Simulation summary

1. tetragonal LaSc4Zn5 [No. 123]: r2SCAN net magnetic moment 0.00 μB per atom
2. triclinic C14H24CuN2O10S4 [No. 2]: r2SCAN+rVV10 net magnetic moment 0.02 μB per atom
3. tetragonal TiCo5Ga4 [No. 123]: r2SCAN net magnetic moment 0.00 μB per atom
4. monoclinic RbTiP2O7 [No. 14]: r2SCAN+U net magnetic moment 0.09 μB per atom